DFT results

[r2SCAN+rVV10] Rb₂MoS₄ in Pnma, for T = 300 K: lattice thermal conductivity (a) = 0.44 W/(m K), lattice thermal conductivity (b) = 0.54 W/(m K), lattice thermal conductivity (c) = 0.36 W/(m K)
[r2SCAN+rVV10] Ga₂S₃ in I4₁md, for T = 600 K: lattice thermal conductivity (a) = 2.5 W/(m K), lattice thermal conductivity (b) = 2.5 W/(m K), lattice thermal conductivity (c) = 2.1 W/(m K)
[r2SCAN+U] SrNi₂V₂O₈ in I4₁cd, for T = 300 K: lattice thermal conductivity = 2.0 W/(m K), isotopically pure lattice thermal conductivity = 2.0 W/(m K), lattice thermal conductivity in 100 nm grains = 1.7 W/(m K), lattice thermal diffusivity = 0.78 mm²/s, isochoric heat capacity = 2.62 MJ/(m³ K), heat capacity weighted anharmonic linewidth percent of frequency = 2.5
[r2SCAN meta-GGA] Sr₄Hf₃SnO₁₂ in P1̄, for T = 600 K: lattice thermal conductivity (a) = 2.5 W/(m K), lattice thermal conductivity (b) = 2.4 W/(m K), lattice thermal conductivity (c) = 2.4 W/(m K)